PBEsol predicts that the band of the bend of CH bonded to two C and Ru (the 2nd highest in wavenumber of 5 such; one mode per cell) at the reacting site before the step O-Ru(C5H5)* + HCOOH → O-Ru(O2CH)* + CpH (earlier: RuCp2 binds at O-H and loses Cp as CpH) on (101) surface of α-cristobalite SiO₂ with 4.9 Q³ silanols/nm² (1.6 nm² cell) (remark: not checked against measurements; rough, from few k-points) has an IR intensity per cell summed over both in-plane directions of 0.1 km/mol.